DFT results

| formula | space group | system | functional | result | expt. |
|---|---|---|---|---|---|
| NbSiP | #129 | - | r²SCAN | near-Fermi-level density of states (DOS, window half-width ≈ 0.4 eV) 0.206 states/eV per atom | - |
| fcc Cu(110) | - | 8.8 Å thin film | GGA-PBEsol | vacuum work function 4.45 eV | work function 4.7 eV (fcc, (110) face) |
| Mo₄S₅Se₃ | #156 | Bi_S defect (site 5 of 5), 1 in every 15 substituted | PBE+D3(BJ) | substitution energy 2.44 eV | - |
| Zr₃WO₈ | #1 | - | PET-OMat-S (machine-learned potential) | bulk modulus B0 198 GPa | - |